Compound  Symmetry  System  Method  Calculated smallest direct gap [eV]
orthorhombic BiCu$_2$YO$_2$Se$_2$  No. 35  -  DFT-r2SCAN  1.412
rhombohedral Ga$_5$In$_2$P$_7$  No. 160  -  DFT-HSE06  1.772
monoclinic AuAg$_2$RbS$_2$  No. 15  -  DFT (LDA)  1.685
tetragonal Tl$_2$NaKCl$_8$  No. 82  -3% uniaxial strain along [100]  DFT-r2SCAN  2.537